Calculated properties

* Sc2IrCo (Fm-3m), (110) surface, 8.9 Å film: PBEsol+DMFT maximum PM-phase persistent d-shell moment 0.596 μB, max. instantaneous d moment 1.497 μB, m*/m_band 1.553
* intermetallic BaMgAu₂Cd (C2, #5): LDA DOS near E_F (about ±0.4 eV) 0.471 states/eV per atom
* Cd₂OS (Cm, #8), (010) surface, film 7.7 angstroms in thickness: r²SCAN+D3(BJ) theoretical band gap 1.51 eV
* barium rhodium germanide (BaRh₆Ge₄) (P6̄m2, #187), Bᵢ⁰ defect, 33-atom supercell: PBEsol DOS near E_F (about ±0.4 eV) 0.384 states/eV per atom
* Sr5Au2Ga (Fmmm), Cd substituting for Ga, 1 in 4: HSE06 substitution energy 0.03 eV
* lead cadmium telluride (Pb₄CdTe₅) (C2/m, #12), (100) surface, film 11.6 angstroms in thickness: r2SCAN theoretical E_g^dir 0.835 eV
* vanadium tungsten aluminum carbide (V₃WAl₂C₂) (P3m1, #156): PBEsol volume per atom 12.1 Å^3/atom
* Cu4AgPd2In3Sn2 (Cm): HSE06 theoretical band gap 0.00 eV
* Sr2NbN3 (C2/c): r²SCAN+D3(BJ) formation enthalpy -1.33 eV atom⁻¹
* ordered Hf₀.₇₅Ti₀.₂₅Te₂, As_Te defect (next to 3 Hf) in a sheet, 1 in every 24 substituted: r2SCAN lattice parameter a 7.885 angstrom, vertical height h between the lowest and highest atoms 3.510 angstrom, mean dopant-site bond length (CN = 3) 2.601 angstrom, change in the in-plane area per atom -0.739 %
* Na2ThF6 (P321), neutral F vacancy (12-fold site), 27-atom cell, from the pure elements: SevenNet-0 (machine-learned potential) defect formation enthalpy ΔH_f 5.58 eV
* MnCo4Ni4 (I4/mmm): r2SCAN transverse sound velocity v_t of the polycrystalline aggregate 3.187 km s⁻¹, Θ_D (elastic) 477.3 K
* intermetallic HfCrCo (Amm2, #38), Mn_Co defect (next to 2 Co, 4 Cr and 6 Hf), 1 in every 12 substituted: LDA (remark: doubtful: it includes the strain energy of another functional's geometry) substitution energy 0.24 eV
* intermetallic Pt₂Pd₃Cu (P4/mmm, #123): HSE12 DOS near E_F (about ±0.4 eV) 0.749 states/eV per atom
* 6R-TaS2 (R3m), N substituting for S (site 1 of 4), 1 in 16: r²SCAN+D3(BJ) (remark: doubtful: the cells may differ in a second way, such as a distortion that only some of them made, so their differences needn't come from the stated change) DOS near E_F (about ±0.4 eV) 0.444 states/eV per atom
* magnesium lanthanum rhodium silicide (MgLaRhSi₂) (I4̄m2, #119), Al_Si defect, 1 in every 10 substituted: r2SCAN lattice parameter a 4.181 angstrom, unit-cell edge length c 10.91 angstrom, mean dopant-site bond length (CN = 5) 2.590 angstrom, relative change in mean atomic volume 1.073 %
* intermetallic Nb₄VGa₃ (I4/mcm, #140), (101) surface, film 6.7 angstroms in thickness: r2SCAN DOS near E_F (about ±0.2 eV) 0.763 states/eV per atom
* ordered Ga₀.₄Al₀.₆P₀.₆Sb₀.₄ (Imm2, #44), (100) surface, film 8.1 angstroms in thickness: r2SCAN γ_surf 0.71 J/m2
* Sr₂TeBr₂ (R3̄m, #166): SevenNet-l3i5+D3(BJ) (machine-learned potential) softest optical mode frequency at q = 0 (negative if unstable) 48.89 1/cm
* intermetallic TaCu₃Zn₂ (P4/mmm, #123), Vac_Zn⁰ defect, 24-atom supercell, referenced to the pure elements: MACE-MPA-0 (machine-learned potential) defect formation enthalpy ΔH_f 1.18 eV
* barium lead strontium oxide (Ba₂PbSrO₄) (Cmmm, #65): r2SCAN bulk modulus B_0 84 GPa
* intermetallic MgTbNi (Cmcm, #63): HSE06 magnetic moment 2.13 μB/atom
* SnGePb3Si3 (Cm): PBEsol DOS near E_F (about ±0.4 eV) 0.180 states/eV per atom
* Hf4FeIr3 (I4/mmm), neutral Ir vacancy (8-fold site), 32-atom cell: PBEsol DOS near E_F (about ±0.4 eV) 0.698 states/eV per atom, DOS spin polarization near E_F 12.39 %, largest atomic spin magnetic moment 1.470 μB